Simulation summary

Within LDA, BaCaCdAs2(100) surface (Cmc21, #36) (4.4 Å film) (remark: doubtful: it includes the strain energy of another functional's geometry) is found to have a surface energy σ of 0.9 J/m^2.
BaNiSi(001) surface (Cmce, #64) (11.3 Å film) was studied in BEEF-vdW (remark: doubtful: it includes the strain energy of another functional's geometry), where its surface energy σ equals 1.1 J/m^2.